According to r2SCAN meta-GGA, Cu2GaBS4(100) surface [Pna21, orthorhombic] has a surface energy of 0.38 J/m². At the DFT (PBEsol) level, the (100) surface of Sn4WO11 [P-1] shows a surface energy of 0.75 J/m². According to r²SCAN+rVV10, a (113) slab of CTe2 (carbon ditelluride) [Cmce, orthorhombic] has a surface energy of 0.17 J/m². At the r2SCAN meta-GGA level, Cs3Bi2V3O12(010) surface [C2/c, monoclinic] shows a surface energy of 0.30 J/m². At the r2SCAN meta-GGA level, a (010) slab of Ca3N2 (tricalcium dinitride) [Pbca, orthorhombic] shows a surface energy of 0.92 J/m². According to r²SCAN+rVV10, Li2AlB2(0001) surface [R-3m, rhombohedral] has a surface energy of 0.70 J/m². At the DFT (PBEsol) level, the (100) surface of Sr3LaO4 [Pm-3m] shows a surface energy of 0.68 J/m². At the r2SCAN meta-GGA level, Rh3Sn2Bi(20-21) surface [P6/mmm, hexagonal] shows a surface energy of 1.27 J/m². At the r²SCAN+rVV10 level, the (111) surface of Li3InSn2 [Cmcm] shows a surface energy of 0.55 J/m². According to r2SCAN meta-GGA, LiGaGeO4(111) surface [P4122, tetragonal] (remark: may be polar) has a surface energy of 1.48 J/m². According to r2SCAN meta-GGA, the (11-2) surface of Ac2Be2O5 [C2/c] (remark: may be polar) has a surface energy of 1.18 J/m². At the r2SCAN meta-GGA level, a (100) slab of galena (lead sulphide) [Fm-3m, cubic] shows a surface energy of 0.25 J/m².